First-principles data

Crystal & Space group & Case & Theory & Result \\
\hline
In$_{4}$GaTe$_{3}$Se$_{2}$ & R-3m & - & PET-OMat-S (machine-learned potential) & atomic volume 28.1 Å3/atom \\
Mg4In3Ga & P4/mmm & (110) surface, 9.1 Å film & PBEsol & surface formation energy 0.71 J m-2 \\